Computed values

According to r2SCAN-D4//ωB97X-D3(BJ), gaseous Ni(EtCp)F (name: (ethylcyclopentadienyl)fluoronickel) (remark: the singlet is spin-contaminated, so the true gap is probably about twice this) has an electronic energy of the singlet relative to the triplet of 0.42 eV.
At the r2SCAN-D4//ωB97X-D3(BJ) level, gaseous IrMe2⁺ (triplet, cation of: dimethyliridium) (remark: the singlet is spin-contaminated, so the true gap is probably about twice this) shows an electronic energy of the singlet relative to the triplet of 0.24 eV.
According to ωB97M-V//ωB97X-D3(BJ), gaseous Mo(NtBu)(NH2)⁻ (triplet, anion of: amido(tert-butylimido)molybdenum) (remark: the singlet is spin-contaminated, so the true gap is probably about twice this) has an electronic energy of the singlet relative to the triplet of 0.41 eV.
At the ωB97M-V//ωB97X-D3(BJ) level, gaseous TaF2⁺ (triplet, cation of: tantalum difluoride) (remark: the singlet is spin-contaminated, so the true gap is probably about twice this) shows an electronic energy of the singlet relative to the triplet of 0.17 eV.
At the B2GP-PLYP-D3(BJ)//ωB97X-D3(BJ) level, gaseous TiF(NH3)⁺ (triplet, cation of: amminefluorotitanium) (remark: the singlet is spin-contaminated, so the true gap is probably about twice this) shows an electronic energy of the singlet relative to the triplet of 0.31 eV.
According to B2GP-PLYP-D3(BJ)//ωB97X-D3(BJ), gaseous TiCl2(OH)⁻ (triplet, anion of: dichloro(hydroxo)titanium) (remark: the singlet is spin-contaminated, so the true gap may differ much; a structure keeps a stray imaginary mode) has an electronic energy of the singlet relative to the triplet of 0.27 eV.
According to ωB97M-V//ωB97X-D3(BJ), gaseous PtBr2 (name: platinum dibromide) (remark: the singlet is spin-contaminated, so the true gap is probably about twice this) has an electronic energy of the singlet relative to the triplet of 0.26 eV.
At the B2GP-PLYP-D3(BJ)//ωB97X-D3(BJ) level, gaseous CN⁺ (triplet, cation of: cyano radical) (remark: the singlet is spin-contaminated, so the true gap is probably about twice this) shows an electronic energy of the singlet relative to the triplet of 0.39 eV.
At the ωB97M-V//ωB97X-D3(BJ) level, gaseous MoCl4(NEtMe)⁻ (triplet, anion of: tetrachloro(ethylmethylamido)molybdenum) (remark: the singlet is spin-contaminated, so the true gap is probably about twice this) shows an electronic energy of the singlet relative to the triplet of 0.35 eV.
According to ωB97M-V//ωB97X-D3(BJ), gaseous RuF(CO)⁻ (triplet, anion of: carbonylfluororuthenium) (remark: the singlet is spin-contaminated, so the true gap is probably about twice this) has an electronic energy of the singlet relative to the triplet of 0.31 eV.
At the PBE0-D3(BJ)//ωB97X-D3(BJ) level, gaseous RhBr4⁻ (triplet, anion of: rhodium tetrabromide) (remark: a ground state's spin is unsure) shows an electronic energy of the singlet relative to the triplet of 0.25 eV.
At the B2GP-PLYP-D3(BJ)//ωB97X-D3(BJ) level, gaseous MoCl2Br2 (name: dibromodichloromolybdenum) (remark: the singlet is spin-contaminated, so the true gap is probably about twice this) shows an electronic energy of the singlet relative to the triplet of 0.35 eV.
At the PBE0-D3(BJ)//ωB97X-D3(BJ) level, gaseous ScCp (name: (cyclopentadienyl)scandium) (remark: the singlet is spin-contaminated, so the true gap is probably about twice this) shows an electronic energy of the singlet relative to the triplet of 0.22 eV.
At the PBE0-D3(BJ)//ωB97X-D3(BJ) level, gaseous WCl2Br⁺ (triplet, cation of: bromodichlorotungsten) (remark: the singlet is spin-contaminated, so the true gap may differ much; a ground state's spin is unsure) shows an electronic energy of the singlet relative to the triplet of 0.15 eV.
At the PBE0-D3(BJ)//ωB97X-D3(BJ) level, gaseous Ge(dmamp)⁻ (triplet, rearranged, anion of: (1-dimethylamino-2-methyl-2-propoxo)germanium) shows an electronic energy of the singlet relative to the triplet of 0.54 eV.
According to r2SCAN-D4//ωB97X-D3(BJ), gaseous MoF2Cl3⁻ (triplet, anion of: trichlorodifluoromolybdenum) (remark: the singlet is spin-contaminated, so the true gap is probably about twice this) has an electronic energy of the singlet relative to the triplet of 0.36 eV.
At the r2SCAN-D4//ωB97X-D3(BJ) level, gaseous RuCl2(NH2)⁻ (triplet, anion of: amidodichlororuthenium) (remark: the singlet is spin-contaminated, so the true gap is probably about twice this) shows an electronic energy of the singlet relative to the triplet of 0.28 eV.
At the PBE0-D3(BJ)//ωB97X-D3(BJ) level, gaseous CrOCl3⁻ (triplet, anion of: trichlorooxochromium) (remark: the singlet is spin-contaminated, so the true gap is probably about twice this) shows an electronic energy of the singlet relative to the triplet of 0.46 eV.
At the B2GP-PLYP-D3(BJ)//ωB97X-D3(BJ) level, gaseous Sb(CF3) (name: (trifluoromethyl)antimony) (remark: the singlet is spin-contaminated, so the true gap is probably about twice this) shows an electronic energy of the singlet relative to the triplet of 0.32 eV.
At the B2GP-PLYP-D3(BJ)//ωB97X-D3(BJ) level, gaseous TiCl2(NH3) (name: amminedichlorotitanium) (remark: the singlet is spin-contaminated, so the true gap is probably about twice this) shows an electronic energy of the singlet relative to the triplet of 0.36 eV.
According to r2SCAN-D4//ωB97X-D3(BJ), gaseous P(SH) (name: (sulfanyl)phosphorus) (remark: the singlet is spin-contaminated, so the true gap may differ much; a ground state's spin is unsure) has an electronic energy of the singlet relative to the triplet of 0.13 eV.
At the PBE0-D3(BJ)//ωB97X-D3(BJ) level, gaseous Ti(NEtMe)3⁻ (triplet, anion of: tris(ethylmethylamido)titanium) (remark: the singlet is spin-contaminated, so the true gap is probably about twice this) shows an electronic energy of the singlet relative to the triplet of 0.20 eV.
According to r2SCAN-D4//ωB97X-D3(BJ), gaseous NiHF (name: fluorohydridonickel) (remark: the singlet is spin-contaminated, so the true gap is probably about twice this) has an electronic energy of the singlet relative to the triplet of 0.58 eV.
According to PBE0-D3(BJ)//ωB97X-D3(BJ), gaseous MnH(CO)3 (name: tricarbonylhydridomanganese) (remark: a ground state's spin is unsure) has an electronic energy of the singlet relative to the triplet of 0.42 eV and an electronic energy of the quintet relative to the triplet of 0.48 eV.